compound, functional, remark, result
P42/mnm MgF2(110) on Cmc21 BaMgF4(010), r2SCAN+rVV10 with HSE06 band edges, -, valence offset (film less substrate) 0.47 eV; conduction offset (film less substrate) 0.63 eV
CuS₂/Si(111) metal-semiconductor junction, r2SCAN with HSE06 band edges, this method failed its lab check, electron barrier 0.63 eV; hole barrier 0.49 eV
TiN/AlN(000-1) metal-semiconductor junction, r2SCAN, -, interface energy 1.28 J/m²
P63/mmc BN(0001) on P6322 BaAl2O4(0001), r2SCAN+rVV10 with HSE06 band edges, -, valence offset (film less substrate) -0.11 eV; conduction offset (film less substrate) -0.23 eV
TaPt₂/SiGe(100) metal-semiconductor junction, r2SCAN, -, interface energy 0.46 J/m²
hexagonal WN(0001) with a cubic FeNi₃(111) overlayer, r2SCAN+rVV10, -, work of separation 5.66 J/m²; shortest distance across 2.37 Å; contact potential -0.11 eV
junction between NaTaO₃ and NaTa₀.₅Nb₀.₅O₃ grown on SrTiO₃(001), a dielectric-dependent hybrid + SOC, this method failed a lab check: barrier for electrons, electron barrier from the first layer into the second -0.421 eV
junction between CdMgSe (12.5% Cd) and InP grown on InP(110), HSE06 + SOC, -, hole barrier from the first layer into the second -1.174 eV; calculated first layer's gap 3.155 eV; calculated second layer's gap 1.384 eV
cubic YB₆(110) deposited on rhombohedral CaGa₂As₂(11-20), r2SCAN+rVV10 with HSE06 band edges, this method failed a lab check: a barrier's change between two metals on one substrate, electron barrier 0.87 eV; hole barrier -0.47 eV
Mo₀.₅W₀.₅S₂/MoTe₂ vdW heterojunction, HSE06 with r2SCAN's spin-orbit shift, -, calculated lower sheet's gap 1.367 eV; calculated upper sheet's gap 2.051 eV
junction between SrZrO₃ and SrHfO₃ grown on SrHfO₃(001), a dielectric-dependent hybrid + SOC, this method failed a lab check: barrier for electrons, electron barrier from the first layer into the second 0.536 eV
NiSi₂/Ge(100) metal-semiconductor junction, r2SCAN with HSE06 band edges, -, electron barrier 0.59 eV; hole barrier 0.07 eV
CoAl(110) in contact with wurtzite-structured AlN(10−10), r2SCAN+rVV10, -, spacing 2.01 Å
Pm-3m NbIr3(100) on I4/mcm SrS2(001), r2SCAN+rVV10, this method failed a lab check: work of separation, work of separation 3.51 J/m²
cubic Si(100)/trigonal CaMg₂Sb₂(0001) interface, r2SCAN+rVV10 with HSE06 band edges, -, valence offset (film less substrate) 0.00 eV; conduction offset (film less substrate) -0.06 eV
largely disordered LuMo on amorphous HfO2, r2SCAN, a learned potential made the glass; this method failed its lab check, effective work function 3.488 eV
cubic CeO₂(111) with a rhombohedral MoS₂(0001) overlayer, r2SCAN+rVV10, -, work of separation 0.36 J/m²; shortest distance across 3.01 Å; interface dipole 0.04 eV
cubic SrO(100)/tetragonal PbTiO₃(100) interface, r2SCAN+rVV10 with HSE06 band edges, -, valence offset (film less substrate) -0.59 eV; conduction offset (film less substrate) 1.33 eV
amorphous Zr0.6Hf0.4O2 on Ge, r2SCAN, a learned potential made the glass; this method failed its lab check, insulator density 6.857 g/cm³; insulator's optical permittivity 4.459
L12 PaIr₃(110) deposited on tetragonal AlInP₂(100) [zincblende (110)], r2SCAN+rVV10 with HSE06 band edges, this method failed a lab check: a barrier's change between two metals on one substrate, electron barrier 0.96 eV; hole barrier 1.22 eV
cubic LaPt₂(111) deposited on trigonal SiO₂(10-10), r2SCAN+rVV10 with HSE06 band edges, this method failed a lab check: a barrier's change between two metals on one substrate, electron barrier 3.27 eV; hole barrier 4.60 eV
tetragonal Na₂HgO₂(001) with a cubic Si(100) overlayer, r2SCAN+rVV10, -, work of separation 1.27 J/m²; shortest distance across 1.60 Å; interface dipole 2.05 eV
ZrSiSe contact to ML ZrSe₃, r2SCAN+rVV10, -, unrelaxed work of separation 0.341 J/m²; spacing 3.149 Å; work function of the contact 4.951 eV; change of vacuum level on adding the sheet -0.008 eV
NbPd₃/AlGaN₂(0001) metal-semiconductor junction, r2SCAN, -, interface energy 1.43 J/m²